First-principles data

compound; symmetry; method; result
K3Ag2F7; Ccce; r2SCAN; E_f -2.2 eV atom⁻¹
SrIrPdIn2; P4/nmm; r2SCAN; "magnitude of C_Q(Pd) 89.8 MHz; highest NQR transition frequency for Pd 26.9 MHz"
monoclinic La-Ni-Cu compound La4NiCu3; Pm; r2SCAN; "shear modulus 10.0 GPa; Young's modulus of elasticity 28.2 GPa; Poisson coefficient 0.41; crystallographic density D_x 6.92 g/cm3; bulk modulus 51.8 GPa; universal anisotropy factor A_U 1.3"
hexagonal barium gold bismuth antimonide Ba2Au2BiSb; P-6m2; HSE06; bandgap calculated with spin–orbit coupling (SOC) 0.00 eV
monoclinic yttrium gallium oxide Y4Ga2O9; P2_1/c; r2SCAN; E_f -3.3 eV atom⁻¹
tetragonal Bi2O2ICl; P4mm; r²SCAN shifted to the HSE06 gap with spin–orbit coupling; "static index of refraction (electronic only) 2.60; ε_∞ 6.78; index of refraction at 589 nm 2.84; long-wavelength birefringence 0.222; optical anisotropy Δn (589 nm) 0.289; optical absorption edge at 1 μm⁻¹ (direct transitions only) 2.53 eV"
orthorhombic indium telluride In4Te3; Pnnm; r²SCAN+rVV10; "B/G 1.75; longitudinal wave speed c_L 2.95 km/s; speed of sound (transverse waves) 1.68 km/s; average speed of sound 1.87 km/s; Debye temp. 175 K; minimum lattice thermal conductivity 0.35 W m⁻¹ K⁻¹"
cubic lithium gallium nitride Li3GaN2; Ia-3; r2SCAN; "average Bader charge of Li 0.86 e; average Bader charge of Ga 1.48 e; average Bader charge of N -2.02 e"